Calculated properties

r2SCAN+rVV10 predicts that one Mo atom adsorbed on the Al(111) slab with an applied equibiaxial tensile strain of 1.5% (remark: functionals disagree on its spin) has a place-exchange energy with a surface atom of -2.115 eV.